Formula  Symmetry  System  Method  Remark  Result
rutile SnO₂  P4₂/mnm  substitutional mercury on the tin site (HgSn), charge +1, spin 1/2, about C2h symmetry, nucleus: Hg with 6 O at 2.04 to 2.21 Å, part of the defect, 2.21 Å from the atom with the most spin  r²SCAN on HSE06 geometries  -  Voronoi spin population of the atom 0.170 electrons
rutile (TiO₂)  -  substitutional aluminum on the titanium site next to substitutional fluorine on the oxygen site (AlTi–FO), charge +1, spin 1/2, about C1 symmetry, nucleus: Al with 5 O at 1.85 to 1.94 Å and 1 F at 1.92 Å, part of the defect, 1.94 Å from the atom with the most spin  PBEsol on HSE06 geometries  -  Voronoi spin population of the atom -0.004 electrons
alpha-Al₂O₃  -  substitutional ruthenium on the aluminum site (RuAl), charge +1, spin 1, about C1 symmetry, nucleus: Ru with 6 O at 1.93 to 1.99 Å, part of the defect and with the most spin  PBEsol on HSE06 geometries  -  Voronoi spin population of the atom 1.408 electrons
ordered Hf₀.₅Zr₀.₅O₂  Pc  substitutional gallium on the hafnium site next to substitutional yttrium on the hafnium site (GaHf–YHf), polar orthorhombic phase, Hf and Zr in alternate (001) planes, charge -1, spin 1/2, about C1 symmetry, nucleus: Y with 7 O at 2.15 to 2.52 Å, part of the defect, 2.52 Å from the atom with the most spin  PBEsol on HSE06 geometries  a lower, rearranged state exists  Voronoi spin population of the atom 0.001 electrons
cubic Y₂O₃  -  substitutional fluorine on the oxygen site next to substitutional nitrogen on the oxygen site (FO–NO), charge +1, spin 1/2, about C1 symmetry, nucleus: F with 4 Y at 2.33 to 2.53 Å, part of the defect, 2.96 Å from the atom with the most spin  PBEsol on HSE06 geometries  -  Voronoi spin population of the atom 0.000 electrons
monoclinic HfO₂  P2₁/c  substitutional lutetium on the hafnium site next to substitutional zirconium on the hafnium site (LuHf–ZrHf), charge 0, spin 1/2, about C1 symmetry, nucleus: Hf with 7 O at 2.04 to 2.21 Å, 2.21 Å from the atom with the most spin  PBEsol on HSE06 geometries  -  Voronoi spin population of the atom -0.009 electrons
diamond (C)  -  sodium substitutional (NaC), charge -2, spin 1/2, about C3v symmetry, nucleus: C with 4 C at 1.52 to 1.54 Å, 3.63 Å from the atom with the most spin, mean of 3 alike  r²SCAN on HSE06 geometries  -  Voronoi spin population of the atom 0.012 electrons
zinc-blende SiGe  F-43m  interstitial W, an ordered alloy, charge +1, spin 1/2, about C3v symmetry, nucleus: Ge with 4 Si at 2.40 to 2.52 Å and 1 W at 2.79 Å, 2.79 Å from the atom with the most spin, mean of 3 alike  r²SCAN on HSE06 geometries  sensitive to the k-mesh  Voronoi spin population of the atom 0.062 electrons
quartz (SiO₂)  P3₂21  substitutional aluminum on the silicon site next to potassium at an interstitial site (Al(Si)–Kᵢ), charge +1, spin 1/2, about C1 symmetry, nucleus: Si with 4 O at 1.60 to 1.63 Å, 3.47 Å from the atom with the most spin  HSE06  HSE06, which gave the structure, may spread the hole too far  Voronoi spin population of the atom -0.001 electrons; s-orbital spin population in the atom's PAW sphere -0.002 electrons; spin-up minus spin-down p occupation in the atom's PAW sphere -0.003 electrons; d-orbital spin population in the atom's PAW sphere 0.001 electrons
wurtzite AlN  P63mc  Be on Al's site next to Mg on Al's site, charge 0, spin 1, about C1 symmetry, nucleus: Al with 4 N at 1.83 to 1.89 Å, 1.89 Å from the atom with the most spin  DD-PBE0 on HSE06 geometries  -  Voronoi spin population of the atom -0.002 electrons
diamond cubic Si  -  indium substitutional next to chromium at an interstitial site (In(Si)–Crᵢ), charge +1, spin 2, about Cs symmetry, nucleus: Si with 4 Si at 2.33 to 2.41 Å and 1 Cr at 2.56 Å, 2.56 Å from the atom with the most spin  HSE06  -  Voronoi spin population of the atom 0.050 electrons; s-orbital spin population in the atom's PAW sphere -0.004 electrons; spin-up minus spin-down p occupation in the atom's PAW sphere 0.004 electrons; d-orbital spin population in the atom's PAW sphere 0.008 electrons
monoclinic ZrO₂  -  substitutional hafnium on the zirconium site next to substitutional nitrogen on the oxygen site (HfZr–NO), charge 0, spin 1/2, on the O site with 3 Zr at a mean 2.09 Å, about C1 symmetry, nucleus: Hf with 6 O at 2.04 to 2.24 Å and 1 N at 2.11 Å, part of the defect, 2.11 Å from the atom with the most spin  r²SCAN on HSE06 geometries  this charge is never the stable one  Voronoi spin population of the atom -0.005 electrons
4H-SiC  -  substitutional aluminum on the silicon site next to substitutional chlorine on the carbon site (AlSi–ClC), 4H polytype, charge -1, spin 1/2, on the hexagonal site of C and the quasi-cubic site of Si, about C1 symmetry, nucleus: Si with 3 C at 1.83 to 1.84 Å, 1 Cl at 2.47 Å and 1 Si at 2.63 Å, with the most spin  r²SCAN on HSE06 geometries  -  Voronoi spin population of the atom 0.323 electrons
wurtzite GaN  -  substitutional platinum on the gallium site (PtGa), charge -1, spin 1, about C3v symmetry, nucleus: Pt with 4 N at 2.09 to 2.18 Å, part of the defect and with the most spin  r²SCAN on HSE06 geometries  -  Voronoi spin population of the atom 1.109 electrons
ZB GaAs  -  gallium-on-arsenic antisite defect next to substitutional zinc on the gallium site (GaAs–ZnGa), charge 0, spin 1/2, about Cs symmetry, nucleus: Ga with 1 Ga at 2.40 Å and 3 As at 2.44 to 2.49 Å, 2.4 Å from the atom with the most spin  HSE06  probably depends on the cell's size  Voronoi spin population of the atom -0.003 electrons; s-orbital spin population in the atom's PAW sphere -0.005 electrons; spin-up minus spin-down p occupation in the atom's PAW sphere -0.007 electrons; d-orbital spin population in the atom's PAW sphere 0.005 electrons
A-type La₂O₃  -  substitutional germanium on the lanthanum site next to substitutional nitrogen on the oxygen site (GeLa–NO), charge +3, spin 1/2, on the O site with 4 La at a mean 2.39 Å, about C1 symmetry, nucleus: La with 7 O at 2.32 to 2.85 Å and 1 N at 2.86 Å, 2.86 Å from the atom with the most spin  DD-PBE0 on HSE06 geometries  -  Voronoi spin population of the atom 0.004 electrons
HfSiO4  I41/amd  Co on Hf's site, charge -2, spin 3/2, about Cs symmetry, nucleus: Hf with 8 O at 2.04 to 2.33 Å, 3.5 Å from the atom with the most spin  PBEsol on HSE06 geometries  -  Voronoi spin population of the atom 0.002 electrons
beta-Si₃N₄  -  substitutional osmium on the silicon site (OsSi), charge -1, spin 1/2, about Cs symmetry, nucleus: Si with 4 N at 1.67 to 1.78 Å, 2.71 Å from the atom with the most spin  PBEsol on HSE06 geometries  -  Voronoi spin population of the atom 0.004 electrons
zincblende GaP  -  gallium monovacancy next to hydrogen at an interstitial site (V(Ga)–Hᵢ), charge -1, spin 1/2, about Cs symmetry, nucleus: P with 4 Ga at 2.36 to 2.38 Å, 3.82 Å from the atom with the most spin, mean of 2 alike  DD-PBE0 on HSE06 geometries  -  Voronoi spin population of the atom 0.045 electrons
zincblende InP  -  substitutional sulfur on the phosphorus site next to a phosphorus monovacancy (SP–VP), charge +1, spin 1/2, about C1 symmetry, nucleus: In with 4 P at 2.55 to 2.56 Å, 4.23 Å from the atom with the most spin  PBEsol on HSE06 geometries  this charge is never the stable one  Voronoi spin population of the atom 0.018 electrons
ZrSiO4  I41/amd  F on O's site next to a vacancy of Zr, charge 0, spin 1/2, about C1 symmetry, nucleus: O with 1 Si at 1.63 Å and 2 Zr at 2.13 to 2.29 Å, 2.84 Å from the atom with the most spin  r²SCAN on HSE06 geometries  this charge is never the stable one  Voronoi spin population of the atom 0.027 electrons